FeGa4Al [I4/mcm] by r2SCAN => σ<sub>abs</sub>/V for a small spherical nanoparticle in water at λ = 400–700 nm 8.6 μm²/μm³, σ<sub>abs</sub>/V for a small spherical nanoparticle in water at λ = 700–1350 nm 3.2 μm²/μm³
Nb<sub>6</sub>VAl [Cmmm, No. 65] by r2SCAN => σ<sub>abs</sub>/V for a small spherical nanoparticle in water at λ = 400–700 nm 12 μm²/μm³, σ<sub>abs</sub>/V for a small spherical nanoparticle in water at λ = 700–1350 nm 3.2 μm²/μm³
Rh<sub>5</sub>IrAl<sub>6</sub> [Cmmm, No. 65] by r2SCAN => σ<sub>abs</sub>/V for a small spherical nanoparticle in water at λ = 400–700 nm 17 μm²/μm³, σ<sub>abs</sub>/V for a small spherical nanoparticle in water at λ = 700–1350 nm 7.2 μm²/μm³
Sr<sub>2</sub>Ag<sub>2</sub>BiAs [P-6m2, No. 187] by r²SCAN+rVV10 => σ<sub>abs</sub>/V for a small spherical nanoparticle in water at λ = 400–700 nm 9.6 μm²/μm³, σ<sub>abs</sub>/V for a small spherical nanoparticle in water at λ = 700–1350 nm 1.8 μm²/μm³
Ca<sub>3</sub>Pd<sub>2</sub>Ga<sub>3</sub>Ge [P-62m, No. 189] by r2SCAN => σ<sub>abs</sub>/V for a small spherical nanoparticle in water at λ = 400–700 nm 15 μm²/μm³, σ<sub>abs</sub>/V for a small spherical nanoparticle in water at λ = 700–1350 nm 5.1 μm²/μm³
Ti<sub>5</sub>Ni<sub>4</sub>Ru [P4/mmm, No. 123] by r2SCAN => σ<sub>abs</sub>/V for a small spherical nanoparticle in water at λ = 400–700 nm 9.7 μm²/μm³, σ<sub>abs</sub>/V for a small spherical nanoparticle in water at λ = 700–1350 nm 8.0 μm²/μm³
Hf4InAlN2 [P-6m2] by r2SCAN => σ<sub>abs</sub>/V for a small spherical nanoparticle in water at λ = 400–700 nm 12 μm²/μm³, σ<sub>abs</sub>/V for a small spherical nanoparticle in water at λ = 700–1350 nm 5.4 μm²/μm³
Mg<sub>2</sub>Ga<sub>6</sub>Sn [Imm2, No. 44] by r2SCAN => σ<sub>abs</sub>/V for a small spherical nanoparticle in water at λ = 400–700 nm 8.0 μm²/μm³, σ<sub>abs</sub>/V for a small spherical nanoparticle in water at λ = 700–1350 nm 2.5 μm²/μm³
AgAu<sub>5</sub>Zn<sub>2</sub> [Pbam, No. 55] by r2SCAN => σ<sub>abs</sub>/V for a small spherical nanoparticle in water at λ = 400–700 nm 26 μm²/μm³, σ<sub>abs</sub>/V for a small spherical nanoparticle in water at λ = 700–1350 nm 1.3 μm²/μm³
PrNi<sub>9</sub>Si<sub>2</sub> [I4<sub>1</sub>/amd, No. 141] by r2SCAN => σ<sub>abs</sub>/V for a small spherical nanoparticle in water at λ = 400–700 nm 17 μm²/μm³, σ<sub>abs</sub>/V for a small spherical nanoparticle in water at λ = 700–1350 nm 3.4 μm²/μm³
Rh<sub>2</sub>CrSb [I4/mmm, No. 139] by r2SCAN => σ<sub>abs</sub>/V for a small spherical nanoparticle in water at λ = 400–700 nm 13 μm²/μm³, σ<sub>abs</sub>/V for a small spherical nanoparticle in water at λ = 700–1350 nm 3.3 μm²/μm³
Sc<sub>2</sub>Pd<sub>4</sub>GaAl [P-3m1, No. 164] by r2SCAN => σ<sub>abs</sub>/V for a small spherical nanoparticle in water at λ = 400–700 nm 20 μm²/μm³, σ<sub>abs</sub>/V for a small spherical nanoparticle in water at λ = 700–1350 nm 6.2 μm²/μm³
LaYPd<sub>5</sub>Si<sub>2</sub> [P4/mmm, No. 123] by r2SCAN => σ<sub>abs</sub>/V for a small spherical nanoparticle in water at λ = 400–700 nm 19 μm²/μm³, σ<sub>abs</sub>/V for a small spherical nanoparticle in water at λ = 700–1350 nm 4.5 μm²/μm³
La2PdAg [P21/m] by r2SCAN => σ<sub>abs</sub>/V for a small spherical nanoparticle in water at λ = 400–700 nm 24 μm²/μm³, σ<sub>abs</sub>/V for a small spherical nanoparticle in water at λ = 700–1350 nm 7.2 μm²/μm³
BaNiSbH<sub>2</sub> [P6<sub>3</sub>/mmc, No. 194] by r2SCAN => σ<sub>abs</sub>/V for a small spherical nanoparticle in water at λ = 400–700 nm 26 μm²/μm³, σ<sub>abs</sub>/V for a small spherical nanoparticle in water at λ = 700–1350 nm 14 μm²/μm³
YbCo<sub>2</sub>Si<sub>2</sub> [I4/mmm, No. 139] by r2SCAN => σ<sub>abs</sub>/V for a small spherical nanoparticle in water at λ = 400–700 nm 20 μm²/μm³, σ<sub>abs</sub>/V for a small spherical nanoparticle in water at λ = 700–1350 nm 6.1 μm²/μm³